Simulation summary

When NaGeBiTe3 (space group P3m1) (+2% uniaxial strain along [0001]) is calculated with DFT-PBEsol, the volume per atom is 30.1 Å³ per atom.

We ran HSE06+D3 on carbon ditelluride (CTe2) (space group No. 136) and found that its calculated bandgap is 1.93 eV.